Relaxed structures from a DFT study of the aqueous cleavage of the Si-Si bond of Si(SiH3)F2-SiH3 (a cluster model of silicon) by water; 2 further explicit waters

They can include metastable forms and fragments. Learned potentials proposed many of the starting structures.

The reactants' complex (2 F, 12 H, 3 O and 3 Si atoms, singlet), relaxed in B3LYP-D4 in a continuum of water:
20
pbc="F F F"
F 1.679 -0.239 0.304
Si 0.896 -0.594 -1.094
F 1.86 -1.818 -1.63
Si -1.181 -1.599 -0.649
Si 1.178 1.144 -2.651
O -0.539 1.402 -0.16
O 0.931 -0.621 3.044
O -1.089 1.171 2.503
H -2.231 -0.929 -1.454
H -1.505 -1.48 0.794
H -1.144 -3.04 -1.016
H 1.894 2.278 -2.014
H -0.149 1.599 -3.134
H 1.973 0.667 -3.814
H -0.776 1.334 0.802
H -1.357 1.666 -0.607
H 0.633 -1.526 3.221
H 1.299 -0.653 2.143
H -1.949 0.745 2.636
H -0.423 0.493 2.775

The products' complex (2 F, 12 H, 3 O and 3 Si atoms, singlet), relaxed in B3LYP-D4 in a continuum of water:
20
pbc="F F F"
F -0.803 2.753 -1.526
Si -0.885 1.371 -0.684
F -0.493 0.271 -1.816
Si -3.06 1.037 0.087
Si -0.03 -1.851 1.676
O 2.151 -1.092 -1.778
O 2.722 0.823 0.082
O 0.209 1.365 0.488
H -4.009 1.281 -1.026
H -3.319 1.988 1.195
H -3.189 -0.358 0.572
H 1.393 -1.452 1.792
H -0.185 -3.248 2.153
H -0.461 -1.774 0.26
H 2.635 0.097 -0.586
H 1.249 -0.802 -1.998
H 1.197 1.181 0.353
H 3.113 0.405 0.865
H 2.64 -1.038 -2.614
H -0.875 -0.957 2.504

An intermediate (2 F, 12 H, 3 O and 3 Si atoms, singlet), relaxed in B3LYP-D4 in a continuum of water:
20
pbc="F F F"
F 0.606 -2.067 1.591
Si 0.551 -0.523 0.786
F 0.406 1.09 -0.019
Si 1.954 0.535 2.354
Si 1.291 -1.366 -1.285
O -1.151 -0.45 1.042
O -2.855 0.439 -0.565
O -1.286 1.852 -1.916
H 2.456 -0.356 3.438
H 1.244 1.672 3.009
H 3.15 1.114 1.676
H 0.275 -1.098 -2.345
H 1.568 -2.83 -1.299
H 2.543 -0.679 -1.715
H -3.236 -0.3 -1.073
H -1.492 -1.219 1.526
H -2.161 0.038 0.12
H -2.283 1.028 -1.223
H -0.524 1.646 -1.323
H -1.056 1.474 -2.78

An intermediate (2 F, 12 H, 3 O and 3 Si atoms, singlet), relaxed in B3LYP-D4 in a continuum of water:
20
pbc="F F F"
F -2.19 -1.706 0.853
Si -0.889 -0.725 0.319
F -0.548 -0.25 1.864
Si -2.324 0.649 -0.941
Si 0.287 -2.579 -0.526
O 2.894 -0.437 0.93
O 0.229 3.016 0.427
O 0.665 0.462 -0.213
H -3.173 -0.214 -1.807
H -3.231 1.392 -0.022
H -1.633 1.637 -1.81
H -0.601 -3.313 -1.468
H 0.618 -3.508 0.591
H 1.544 -2.244 -1.244
H 3.643 -0.531 0.318
H 3.225 0.138 1.638
H -0.393 3.089 1.169
H -0.192 3.51 -0.295
H 1.536 0.188 0.196
H 0.535 1.426 0.019
